{"compound": "C6H8P2O4", "space_group": "P21/c", "method": "M06-SX", "theoretical smallest direct gap [eV]": 4.030}
{"compound": "LiAgCrO4", "space_group": "I-4", "system": "+2.4% strain applied along the [001] axis", "method": "evGW@r2SCAN", "theoretical smallest direct gap [eV]": 5.705, "median energy of the optical transitions [eV]": 9.623}
{"compound": "Sc2Se3", "space_group": "Fddd", "system": "-1.5% uniaxial strain along [001]", "method": "HSE12s", "theoretical smallest direct gap [eV]": 1.465, "measured": "unstrained Sc2Se3 (Fddd): band gap = 2.13 eV"}
{"compound": "ordered Hg0.4Mg0.6S0.8Se0.2", "space_group": "R3m", "system": "in the Pb2Mg3S4Se lattice", "method": "HSE06", "theoretical smallest direct gap [eV]": 1.067}
{"compound": "Y3NbO7", "space_group": "Cmcm", "method": "HSE06", "theoretical smallest direct gap [eV]": 4.439, "hole mass (harmonic mean over directions) [m_e]": 1.903}
{"compound": "Pb4ZnS5", "space_group": "I4", "system": "in the Pb4CdS5 lattice", "method": "WC", "theoretical smallest direct gap [eV]": 1.277}
{"compound": "CsRbPtH4", "space_group": "I-4m2", "method": "r2SCAN0", "theoretical smallest direct gap [eV]": 4.602}
{"compound": "ordered In0.5Al0.5Sb0.5As0.5", "space_group": "P3m1", "method": "r2SCAN0", "theoretical smallest direct gap [eV]": 1.507}
{"compound": "K2PdSe2", "space_group": "Cmc21", "method": "LDA", "theoretical smallest direct gap [eV]": 1.217}
{"compound": "Si3Ge5O16", "space_group": "P1", "system": "at 3 GPa", "method": "PBEsol+D3(BJ)", "theoretical smallest direct gap [eV]": 4.213}
{"compound": "NaZnI3", "space_group": "C2/m", "method": "GW (G0W0 from r2SCAN)", "theoretical smallest direct gap [eV]": 4.590, "median energy of the optical transitions [eV]": 8.384}
{"compound": "Pb2SnS3", "space_group": "Immm", "system": "Imm2 before geometry optimization", "method": "HSE06", "theoretical smallest direct gap [eV]": 0.410}
{"compound": "Na2SiS3", "space_group": "Cmc21", "method": "HSE06", "theoretical smallest direct gap [eV]": 4.327}
{"compound": "cubic lanthanum aluminum oxide", "method": "HSE06", "theoretical smallest direct gap [eV]": 5.054, "median energy of the optical transitions [eV]": 11.07, "measured": "LaAlO3 (perovskite, R-3c): band gap = 5.6 eV"}
{"compound": "C16H30Si2", "space_group": "P-1", "system": "pressure: 1 GPa", "method": "HSE06+D3(BJ)", "theoretical smallest direct gap [eV]": 4.913, "hole mass (harmonic mean over directions) [m_e]": 2.658}
{"compound": "ScAgSe2", "space_group": "P-421m", "method": "HSE06", "theoretical smallest direct gap [eV]": 1.481}